crystal, symmetry, theory, result, measured
SbAsS3, P-1, r²SCAN, calculated density 3.31 g/cc; formation energy with respect to competing phases 24 meV per atom; cohesive energy of the solid 3.07 eV/atom, "SbAsS3 (getchellite, P21/c): density = 3.92 g/cm³"
VWCu2, F-43m, r²SCAN, calculated density 11.25 g/cc; formation energy with respect to competing phases 495 meV per atom; cohesive energy of the solid 4.65 eV/atom; Fermi-level density of states 1.11 per eV per atom, -
Zn3Ge3N4, P2, r²SCAN, calculated density 5.97 g/cc; cohesive energy of the solid 3.72 eV/atom; Fermi-level density of states 0.041 per eV per atom, -
YAl4N5, Cmmm, r²SCAN, calculated density 4.31 g/cc; formation energy with respect to competing phases 199 meV per atom; cohesive energy of the solid 5.74 eV/atom, -
Nb2OTe2, P21/m, r²SCAN+rVV10, calculated density 6.73 g/cc; formation energy with respect to competing phases 40 meV per atom; cohesive energy of the solid 5.49 eV/atom; Fermi-level density of states 0.22 per eV per atom, -
TlYbZnCl7, P-1, r²SCAN, calculated density 3.88 g/cc; formation energy with respect to competing phases 21 meV per atom; cohesive energy of the solid 3.10 eV/atom; Fermi-level density of states 0.29 per eV per atom, -
Ag2HfO3, P63cm, r²SCAN, calculated density 8.03 g/cc; formation energy with respect to competing phases 35 meV per atom; cohesive energy of the solid 5.38 eV/atom, -
Cu2RuWO6, I4/mmm, r²SCAN, calculated density 6.88 g/cc; formation energy with respect to competing phases 284 meV per atom; cohesive energy of the solid 5.06 eV/atom; Fermi-level density of states 0.23 per eV per atom, -
ZrN2O5, P2, r²SCAN+rVV10, calculated density 2.50 g/cc; formation energy with respect to competing phases 156 meV per atom; cohesive energy of the solid 5.14 eV/atom, -
Ir2AsO5, P21/c, r²SCAN+rVV10, calculated density 9.58 g/cc; formation energy with respect to competing phases 87 meV per atom; cohesive energy of the solid 5.03 eV/atom; Fermi-level density of states 0.41 per eV per atom, -
HgMn4Te4, I4/mmm, r²SCAN+rVV10, calculated density 5.92 g/cc; formation energy with respect to competing phases 29 meV per atom; cohesive energy of the solid 3.21 eV/atom, -
Pd2Hg3, P4/nmm, r²SCAN+rVV10, calculated density 13.64 g/cc; cohesive energy of the solid 2.37 eV/atom; Fermi-level density of states 0.349 per eV per atom, -
Pd2O(SO4), C2/m, r²SCAN+rVV10, calculated density 5.44 g/cc; formation energy with respect to competing phases 18 meV per atom; cohesive energy of the solid 4.24 eV/atom; Fermi-level density of states 0.05 per eV per atom, -
K4FeTe3, P213, r²SCAN, calculated density 3.18 g/cc; formation energy with respect to competing phases 39 meV per atom; cohesive energy of the solid 2.82 eV/atom, -
Ni3In2Bi5, P2/m, r²SCAN+rVV10, calculated density 9.67 g/cc; formation energy with respect to competing phases 34 meV per atom; cohesive energy of the solid 3.33 eV/atom; Fermi-level density of states 0.38 per eV per atom, -
KBa2SrCrTiRu2O12, Cmme, r²SCAN, calculated density 6.08 g/cc; formation energy with respect to competing phases 45 meV per atom; cohesive energy of the solid 5.48 eV/atom, -